DFT results

formula & symmetry & case & theory & remark & result \\
\hline
free-standing Hf₀.₅Zr₀.₅O₂ slab (parent phase: monoclinic P21/c, orientation: (110), cation layers: 8) & - & Hf and Zr in alternate planes, at +1.5% biaxial strain, bare & PBEsol on r2SCAN+rVV10 geometries & not checked against measurements & surface energy per unit area (mean of both faces, relative to the equally strained crystal) 1.4 J m-2; total energy minus that of the strain-free bulk P21/c structure 448.3 meV per cation; E_bulk(parent crystal, same strain) − E_bulk(monoclinic P21/c, unstrained) 17.1 meV per cation; abs. face-to-face vacuum-level offset 0.03 eV \\
the gas-phase reaction WOI → WI + O & - & - & CCSD(T)//PBE0-D3(BJ) & not checked against measurements & enthalpy change for the reaction at 298 K 725.0 kJ mol⁻¹ \\
bilayer of H-WSTe (Te-W-S from the bottom) on WSe2 sliding from AbA BaB to AbA CbC stacking & - & sites lettered from the bottom, anions in capitals, strained to a common lattice & rev-vdW-DF2 & not checked against measurements & lattice constant 3.322 Å; change in the electrostatic potential step (top vacuum minus bottom vacuum) 24.8 mV; 2D ferroelectric polarization (half the magnitude of the out-of-plane dipole change per area on switching) 0.110 pC/m \\
BBB* on Mo(110) & - & - & optB88-vdW//rev-vdW-DF2 & the same calculation in rev-vdW-DF2 missed its lab check & reaction energy of formation from gaseous BH₃ and gaseous H₂ -3.50 eV \\
Al(CH₃CH(CH₂)CH₃)Br₂(ads) on Al₃Ti(110) with outermost Al layer & - & - & rev-vdW-DF2 & - & adsorption-induced change in zero-point energy -0.02 eV; net charge of the adsorbed species by Bader analysis -1.09 e; ΔWF on adsorption, 1.4 nm² per adsorbate 0.27 eV; highest harmonic vibrational frequency of the adsorbate 2988 1/cm \\
polar orthorhombic (Pca21) Hf₀.₅Zr₀.₅O₂ with Te on 12.5% of the cation sites & - & stress-free, one quasi-random Hf14Zr14Te4O64 cell, single domain, axis 1 the long one and 3 along the polarization as counted from fluorite & r2SCAN+rVV10 & not checked against measurements; functionals disagree widely & piezoelectric modulus e33 -0.79 C/m2 \\
amorphous mixed oxide of indium, gallium and zinc in the atomic proportions 2:1:2 & - & O atom (bonded to 2 In and 2 Zn at 1.94 to 2.33 Å), defect-free, quenched sample 4 & r2SCAN with semicore states & such values missed their lab check; a learned potential made the glass & nuclear quadrupole coupling constant C_Q of ¹⁷O 3.33 MHz \\
dissociation of adsorbed CH₃CNHCH₂ into adsorbed CH₃CNHCH and H on Ru(101̄5) & - & - & r2SCAN+rVV10//rev-vdW-DF2 & the same calculation in rev-vdW-DF2 missed its lab check & activation barrier relative to the adsorbed reactant 0.44 eV \\
O vacancy with added 2 H near the interface of nitrided SiO2 on the polar faces of 4H-SiC & - & 0.9 Å into the amorphous SiO2 from interface 1, the Si face, (0001), of 4H-SiC against nitrided SiO2 & TASK & one site in one model; one charge is only metastable; the passivant doesn't stay bonded at the defect; the same calculation in HSE06 missed its lab check & +4/+3 trap level above the valence band edge of 4H-SiC -0.70 eV; +4/+2 trap level above the valence band edge of 4H-SiC -2.00 eV; +3/+2 trap level above the valence band edge of 4H-SiC -3.30 eV \\
TaCl₂Br₂ + Cl channel of gas-phase TaCl₃Br₂ dissociation & - & - & PBE0-D3(BJ)//ωB97X-D3(BJ) & not checked against measurements & energy required to break the bond at T = 0 K 3.59 eV \\
YCo2Si2 & I4/mmm & - & RPBE + Boltzmann transport & the same calculation in r2SCAN missed its lab check & phonon-limited electron mean free path at 295 K along the a axis, calculated as ρλ divided by the phonon-limited resistivity 8.81 nm; electron mean free path λ along c at 295 K, from the ρλ product and the phonon-limited resistivity 10.7 nm; λ_e along a (current-weighted, T = 295 K) 10.1 nm; c-axis electron mean free path at 295 K (current-weighted average) 11.4 nm \\
2H-tungsten diselenide & No. 194 & Ag on the W site (Ag_W) & G₀W₀@r2SCAN + r2SCAN+rVV10 relaxation energies & less sure for a partly filled d or f shell; a lower state may be missing; not converged with the cell's size; not checked against measurements & transition level ε(0/-1) measured from the VBM 0.73 eV; transition level ε(-1/-2) measured from the VBM 1.13 eV \\
polar orthorhombic (Pca21) HfO₂ with Ce on 6.25% of the cation sites & - & (001) film at +2% biaxial strain, one quasi-random Hf30Ce2O64 cell, lowest unconstrained path found for polarization reversal in 32 formula units & r2SCAN+rVV10 & not checked against measurements; the path passes a structure below both polar states; its saddle is one of uniform reversal & energy barrier for polarization reversal 17.7 meV per formula unit \\
α-gallium nitride & - & H interstitial complexed with P on the N site (Hᵢ–P_N), charge +1, Cs symmetry, atom: the defect's H, with 1 N and 1 Ga as neighbours & r²SCAN & the structure may be metastable in r2SCAN & Einstein frequency along the stiffest axis (all other atoms fixed) 3199 1/cm; Einstein-oscillator wavenumber ν̃_E for one atom vibrating along its second-stiffest axis in an otherwise rigid lattice 1072 1/cm; ν̃_E (softest axis, all other atoms fixed) 620 1/cm \\
amorphous phase of InGaZnO₄ (3 K/ps quench) & - & In atom (bonded to 5 O at 2.01 to 2.35 Å), defect-free, quenched sample 7 & HSE06 on r2SCAN geometries & such values missed their lab check, which had only other elements; a learned potential made the glass & C_Q(¹¹⁵In) -342 MHz \\
the gas-phase ion-pair formation e⁻ + HfCl3(OCH2CF3) → HfCl3⁺ + OCH2CF3⁻ + e⁻ & - & - & ωB97M-V//ωB97X-D3(BJ) & not checked against measurements & thermodynamic energy threshold E_thr at 0 K 10.69 eV \\
gas-phase dissociative ionization e⁻ + Mo(NtBu)2H → Mo(NtBu)H⁺ + NtBu + 2 e⁻ & - & - & PBE0-D3(BJ)//ωB97X-D3(BJ) & not checked against measurements; the double hybrid and the other functionals disagree & thermodynamic energy threshold E_thr at 0 K 11.11 eV \\
tungsten disilicide (WSi₂) & - & (3 3 2̄) face, C11b structure, unreconstructed, vicinal to (110), second lowest-energy edge termination in PBEsol at midway chemical potentials, whose least coordinated atom is Si with 5 neighbours, stoichiometric & GGA-PBEsol & not checked against measurements & work function 4.5 eV \\
methylated amorphous SiO₂ as a model for SiOCH, with 2.8 Si–CH₃ nm⁻² and 1.4 OH nm⁻² & - & reaction CoCp(CO)2 → Co(C5H5)(CO)* + CO (CoCp(CO)2 = dicarbonyl(cyclopentadienyl)cobalt), 1.45 nm² cell & r2SCAN+rVV10 & not checked against measurements; one patch of a glass that a learned potential made; the slab may have a lower form & reaction energy before product desorption, relative to the separated reactants 1.20 eV; ΔE_rxn (separated reactants → separated products) 1.65 eV; desorption energy of the gaseous by-product 0.44 eV \\
aqueous cleavage of the Si-N bond of Si(NH2)3-NHSiH3 (a cluster model of silicon nitride) by water (helped by acetic acid) & - & 3 further explicit waters, etchant at 1 mol/L, associative path & ωB97M-V/C-PCM//B3LYP-D4 & this method missed its lab check & fourth transition-state free energy with respect to infinitely separated reactants (silicon–nitrogen bond cleavage, 25 °C) 11.2 kJ mol⁻¹; G(product complex) − G(separated reactants) at 25 °C -85.3 kJ mol⁻¹ \\
a-In-Zn-O (cation ratio In:Zn = 1:3) & - & Zn atom (bonded to 5 O; 3.27 Å from the defect) at an O vacancy (charge 0; the missing O was bonded to 2 In and 2 Zn; nearest metals In at 1.7 Å, Zn at 2.3 Å, In at 2.5 Å, Zn at 2.6 Å and Zn at 3.1 Å) & r²SCAN & such values missed their lab check; a learned potential made the glass; it may ionize in a larger cell; includes a lasting rearrangement of the glass & ⁶⁷Zn quadrupole coupling constant (C_Q) 23.9 MHz; asymmetry η_Q of the quadrupole coupling tensor 0.13 \\
wz-Zn₀.₆₇Mg₀.₃₃O with Sn and compensating vacancies on 4.17% and 4.17% of the cation lattice sites, respectively & - & stress-free, one quasi-random Zn28Mg16Sn2O48 cell, single domain & GGA-PBEsol & the same calculation in r2SCAN+rVV10 missed its lab check; functionals disagree widely & piezoelectric coefficient d33 70.4 pm/V; clamped-film piezoelectric coefficient d33,f along c 26.45 pm/V \\
Si₀.₅Ge₀.₅(100) with all dimers as OH–Si–Ge–H, alternating in orientation along the row & - & - & PBEsol ΔSCF on r2SCAN+rVV10 geometries & one random arrangement of the alloy & Si 2p3/2 core ionization energy at an interior site around 6 Å deep (from the vacuum level, calibrated to one experimental peak) 103.76 eV \\
arsenic-substituted GaN in the wurtzite structure at an anion-site concentration of 8.33% & - & stress-free, Ga48N44As4 cell & HSE & this method missed its lab check & computed E_g (counting any defect levels) 2.4 eV \\